We ran DFT-r2SCAN on Al$_2$VTi in P4/mmm, No. 123 and found that its Fermi-level density of states is 0.49 per eV per atom. When Fe$_5$WTi$_6$ in Immm, No. 71 is calculated with DFT-r2SCAN, the Fermi-level density of states is 0.73 per eV per atom. We ran DFT-r2SCAN on PdAu2Sn4 in C2/m and found that its Fermi-level density of states is 0.33 per eV per atom. When Ca2Au2AsP in P-6m2 is calculated with DFT-r2SCAN, the Fermi-level density of states is 0.030 per eV per atom. We ran DFT-r2SCAN on Pt$_4$MgCa in F$\bar{4}$3m, No. 216 and found that its Fermi-level density of states is 1.00 per eV per atom. When Y4CoSn in C2/c is calculated with DFT-r2SCAN, the Fermi-level density of states is 0.62 per eV per atom. We ran DFT-r2SCAN on CuZrSc in I4mm, No. 107 and found that its Fermi-level density of states is 1.05 per eV per atom. We ran DFT-r2SCAN on Al$_2$Mg$_2$Tm$_3$ in Cmmm, No. 65 and found that its Fermi-level density of states is 0.68 per eV per atom. We ran DFT-r2SCAN on InSc$_3$B$_4$ in Pmmm, No. 47 and found that its Fermi-level density of states is 0.36 per eV per atom. When Sn$_2$W$_3$V$_3$ in R32, No. 155 is calculated with DFT-r2SCAN, the Fermi-level density of states is 0.44 per eV per atom. When OsMnEuP$_2$ in I$\bar{4}$m2, No. 119 is calculated with DFT-r2SCAN, the Fermi-level density of states is 0.53 per eV per atom. We ran DFT-r2SCAN on Al$_4$Au$_2$Y in Pnma, No. 62 and found that its Fermi-level density of states is 0.23 per eV per atom.